Formula	Space group	Case	Method	Remark	Result
adsorbed H2 on Ru(0001) (cyclopentadienyl precoverage 1.3 nm⁻²)	-	periodic surface cell of 1.59 square nanometres	RPBE//rev-vdW-DF2	the same calculation in rev-vdW-DF2 missed its lab check on clean surfaces	chemisorption or physisorption energy (negative if bound) -0.21 eV
clean Mo(110) surface	-	reaction AlEt3 → AlEt2* + Et* (AlEt3 = triethylaluminium) at a full inhibitor layer of (dimethylamino)trimethylsilane (bound by SiMe3(NMe2) → SiC5H14N* + ½ H2; 2.0 per nm²), less one molecule per cell,, supercell area 1.54 nm², p_gas = 10 Pa	transition-state theory on rev-vdW-DF2//r2SCAN+rVV10	not checked against measurements; the product can fall back, so it assumes a further step that takes 1 s; with estimated vibrations	log10 of the site-normalised net rate (s⁻¹) at 150 °C, parallel reactions not considered 4.2; log10 of the site-normalised net rate (s⁻¹) at 250 °C, parallel reactions not considered 3.8; log10 of the site-normalised net rate (s⁻¹) at 350 °C, parallel reactions not considered 3.3
hydroxylated monoclinic HfO2(-111), with 2.3 terminal OH and 2.3 bridging OH per nm²	-	reaction O-H* + HfCp(NMe2)3 → O-Hf(C5H5)(NMe2)2* + HNMe2 (first ligand exchange), 1.31 nm² cell	r2SCAN+rVV10	-	Bader atomic charge Q(H) of the reacting atom in the transition-state structure 0.57 e; Bader atomic charge Q(Hf) of the reacting atom in the transition-state structure 2.56 e; Bader atomic charge Q(N) of the reacting atom in the transition-state structure -1.22 e
adsorbed iridium cluster of 3 atoms on clean RuO2(110)	-	most favorable stacked or standing-up configuration	GGA-PBEsol	the slab's magnetism may be an artefact	minimum Ir–Ir distance within the cluster 2.32 angstrom; shortest distance to a surface O atom 2.00 angstrom; qB(cluster) 0.90 e; net Hirshfeld spin moment of the cluster 0.0 Bohr magnetons; adhesion energy of the cluster to the support, without cluster relaxation energy (positive = attractive) 7.59 eV
amorphous In-Zn oxide (In:Zn = 1:1)	-	O atom (bonded to 1 In and 3 Zn at 1.91 to 2.23 Å), defect-free, quenched sample 4	HSE06 on r2SCAN geometries	such values missed their lab check; a learned potential made the glass	C_Q(¹⁷O) 3.05 MHz
clean Si(001)-(2×1) with rebonded SB steps	-	reaction Si3H8(g) → SiH(SiH3)2* + H* (dissociative adsorption) at two neighbouring rebonded atoms at a step's foot (bare Si and bare Si), 4.73 nm² simulation cell	transition-state theory on rev-vdW-DF2//r2SCAN+rVV10	r2SCAN+rVV10 missed its lab check on barriers; other bonds change too; the steps were kept buckled, though a level form with spins is lower in some methods	common logarithm of the rate constant in s⁻¹ for the adsorbed reactant to cross the barrier at 1000 °C 12.2
gas-phase dissociation AlH2(hmds) → AlH(hmds) + H	-	hmds: bis(trimethylsilyl)amido	r2SCAN-D4//ωB97X-D3(BJ)	not checked against measurements	BDE(0 K) 3.41 eV
clean W(110) surface	-	surface W atom (bonded to 10 W, and to Al of the adsorbate; level with the adsorbate-free surface's top heavy atom; one of 3 alike) beside reacted AlMe3 (split into CH3Al (on W) and 2 × CH3 (on W)), at a coverage of 0.88/nm²	RPBE ΔSCF on r2SCAN+rVV10 geometries	its lab check passed, but had no case like this; other products may be lower	BE(W 4f7/2) relative to the Fermi edge with single-line experimental calibration 30.97 eV; W 4f7/2 BE shift from the substrate signal -0.42 eV
amorphous InGaZnO4 of low density (4.75 g/cm³)	-	O atom (bonded to 1 In, 1 Ga and 1 Zn at 1.84 to 2.09 Å) (the lower in coupling of 2 such), defect-free, quenched sample 2	HSE06 on r2SCAN geometries	such values missed their lab check; a learned potential made the glass	C_Q(¹⁷O) -3.66 MHz
cubic gallium antimonide	No. 216	(110) APB with an in-plane rigid-body translation, after a lateral shift from the ideal structure	LDA on r2SCAN geometries	not checked against measurements	planar fault energy 554 mJ/m²
CHF2CF2CF2⁺ + H dissociation pathway of isolated CHF2CF2CHF2⁺	-	parent molecule: 1,1,2,2,3,3-hexafluoropropane	ωB97M-V//ωB97X-D3(BJ)	not checked against measurements	D(0 K) 1.68 eV
the reaction CH2N* → HCN* + H* on Si-terminated HfSi(210) (axes b < c < a)	-	-	r2SCAN+rVV10//rev-vdW-DF2	not checked against measurements	ΔEr (each adsorbed species calculated separately) 0.63 eV
gas-phase electron-impact dissociative ionization MoF4(NH2) + e⁻ → NH2⁺ + MoF4 + 2e⁻	-	-	CCSD(T)//ωB97X-D3(BJ)	not checked against measurements; some of this molecule's thresholds have a large triples correction	thermodynamic threshold energy at 0 K 14.20 eV
β-gallium oxide	-	V_O-H_i associate, O site, CN = 3 (Ga), d_avg = 1.91 Å, M = 1 μB (q = +2), 0 μB (q = +1), metastable at q = +1	HSE06 + one-dimensional multiphonon theory	one charge is never the lowest (negative U); the pair isn't bound at some charges; near or past the s-wave limit, so it only shows fast capture; such values missed their lab check badly, and real capture can be far faster	direct multiphonon electron capture cross-section at 300 K, charge state +2 4.5e-14 cm²; direct multiphonon electron capture cross-section at 150 K, charge state +2 3.1e-14 cm²; direct multiphonon electron capture cross-section at 450 K, charge state +2 7.3e-14 cm²; electron trapping coefficient at 300 K via direct multiphonon emission, trap charge state +2 prior to capture 1e-06 cm³/s; Ea of the electron capture cross section around 300 K, defect initially in charge state +2 0.03 eV
F-atom loss on electron ionization of gaseous SnHF2 (products: SnHF⁺ + F + 2 e⁻)	-	-	r2SCAN-D4//ωB97X-D3(BJ)	not checked against measurements	thermodynamic threshold energy at 0 K 12.93 eV
polar orthorhombic (Pca21) HfO2 with Er on 6.25% of the cation sites and compensating vacancies on 1.56% of the O sites	-	(001) film at +2% biaxial strain, one quasi-random Hf30Er2O63 cell, single domain, axis 1 the long one and 3 along the polarization as counted from fluorite	LDA	not checked against measurements	piezoelectric tensor component e33 -1.91 C/m2; piezoelectric tensor component e31 -2.00 C/m2; piezoelectric tensor component e32 -1.50 C/m2; piezoelectric tensor component e15 -0.39 C/m2; piezoelectric tensor component e24 0.52 C/m2